Q: What does PBE give for PdNiGeSi (Pm, monoclinic)?
A: The density of states within about 0.4 eV of the Fermi level is 0.291 states/eV per atom.

Q: What does PW91 give for TiMo3N4 (P-6m2)?
A: The density of states within about 0.4 eV of the Fermi level is 0.450 states/eV per atom.

Task: estimate the r2SCAN result for a substitutional vanadium impurity at the hafnium site (site 1 of 6) in Hf2CN (Pm, monoclinic) (8.33% V).
Answer: density of states within about 0.4 eV of the Fermi level 0.260 states/eV per atom

Task: estimate the LAK result for PtPdSi2 (Pmn2_1, orthorhombic).
Answer: density of states within about 0.4 eV of the Fermi level 0.262 states/eV per atom

Task: estimate the PBEsol result for a substitutional mercury impurity at the indium site in Ag9In2Sn (P-3m1, trigonal) (25% Hg).
Answer: density of states within about 0.4 eV of the Fermi level 0.293 states/eV per atom

Task: estimate the r2SCAN result for Mn2Co4TlGa (R-3m, rhombohedral) (remark: doubtful).
Answer: density of states within about 0.4 eV of the Fermi level 0.789 states/eV per atom and spin polarisation near the Fermi level -34.48 %

Task: estimate the LDA result for neutral interstitial oxygen in ordered Ti0.5Zr0.5N (P4/mmm, tetragonal) (32-atom cell).
Answer: density of states within about 0.4 eV of the Fermi level 0.406 states/eV per atom

Task: estimate the LDA result for a substitutional tellurium impurity at the selenium site (next to 3 Mo) in TaMoS2Se2 (P3m1, trigonal) (1 in 8) (remark: doubtful).
Answer: density of states within about 0.4 eV of the Fermi level 0.369 states/eV per atom